According to r2SCAN meta-GGA, Sr2SeTe [P4/nmm] has a volume of 40 Å³ per atom.
At the GGA-PBEsol level, NaICl2 [R-3m] shows a theoretical band gap of 2.1 eV.
According to r2SCAN meta-GGA, KNaTa2O6 [Fm-3m] (-4.5% biaxial strain in the (001) plane) has a volume of 12 Å³ per atom.
At the SevenNet-l3i5 (machine-learned potential) level, MoP2 [C2/m] (at 6 GPa) shows a lowest optical phonon at the zone centre (negative if imaginary) of 113.0 cm⁻¹.
According to GGA-PBEsol, Ca6ZrSe2S6 [Fm-3m] (remark: without LO-TO splitting) has a highest zone-center phonon of 297 cm⁻¹.
At the GGA-PBEsol level, Cd3HgS2Se2 [R3m] shows a lowest optical phonon at the zone centre (negative if imaginary) of 21.69 cm⁻¹.
According to WC, ZnZrN2 [I-42d] (remark: doubtful: it includes the strain energy of another functional's geometry) has a formation energy of -0.9 eV per atom.
According to HSE06 hybrid DFT, In3AlP2As2 [Amm2] (+0.5% uniaxial strain along [001]) has a lowest optical phonon at the zone centre (negative if imaginary) of 49.03 cm⁻¹.
According to DFT-LDA, LaIrGe3 [I4mm] has a density of states within about 0.2 eV of the Fermi level of 0.303 states/eV per atom.
At the HSE06 hybrid DFT level, BaCa3S4 [Cmmm] (+4.5% shear strain between [001] and [100]) shows a theoretical smallest direct gap of 3.196 eV.
According to HSE06+D3, SO2 [P212121] (+3% shear strain between [001] and [010]) has a theoretical band gap of 4.5 eV.
At the BLYP+D3(BJ) level, Cd7S4TeSe2 [Cm] (remark: doubtful: it includes the strain energy of another functional's geometry) shows a formation energy of -0.7 eV per atom.